{"formula": "m-zirconium(IV) oxide", "case": "germanium-on-zirconium substitution neighboring a germanium-on-zirconium substitution (Ge_Zr–Ge_Zr), charge +1, spin 1/2, about Ci symmetry, nucleus: Zr with 7 O at 2.01 to 2.31 Å, 2.26 Å from the atom with the most spin, mean of 2 alike", "xc": "DD-PBE0 on HSE06 geometries", "quadrupole interaction constant eQV_zz/h for zirconium-91 [MHz]": -35.2, "spin density integrated over the atom's Voronoi cell [electrons]": -0.002}
{"formula": "HfZrO4", "sg": "Pc", "case": "C on O's site next to W on Hf's site, polar orthorhombic phase, Hf and Zr in alternate (001) planes, charge -1, spin 1/2, on the O site with 1 Hf and 2 Zr at a mean 2.11 Å, about C1 symmetry, nucleus: Zr with 6 O at 2.10 to 2.28 Å and 1 C at 2.15 Å, 3.53 Å from the atom with the most spin", "xc": "r2SCAN on HSE06 geometries", "remark": "not checked against measurements", "quadrupole interaction constant eQV_zz/h for zirconium-91 [MHz]": -22.9}